r2SCAN run on D022 TaPd3 (I4/mmm), (112) surface finished: work function = 4.89 eV